With GGA-PBE, we obtain for NdPt2Al in R-3m an average volume per atom of 18.9 Å3/atom.

With r²SCAN, we obtain for La3S3Cl in R3c an average volume per atom of 24.9 Å3/atom.

With r²SCAN, we obtain for tetragonal Ti2Ni2Sn in P4/mbm an average volume per atom of 14.7 Å3/atom.

With LAK, we obtain for orthorhombic Ca2ZnP2 in Cmc21 an average volume per atom of 22.4 Å3/atom.

Calculations on Ta5Nb5B7C3 in Amm2 with GGA-PBE yield an average volume per atom of 11.5 Å3/atom.

Calculations on monoclinic Na2PdI4 in P21/m (no spin) with r²SCAN+rVV10 yield an average volume per atom of 36.3 Å3/atom.

Calculations on monoclinic Ag(NO2)2 in C2/m with r²SCAN yield an average volume per atom of 14.8 Å3/atom.

Calculations on monoclinic Fe3VO6 in C2 with r²SCAN+U yield an average volume per atom of 10.9 Å3/atom.